DFT results

gaseous Zr(GeH3)(NMe2)3, name: tris(dimethylamido)(germyl)zirconium by ωB97M-V//ωB97X-D3(BJ) -> RMS radius of the orbital vacated by vertical ionization 1.8 Å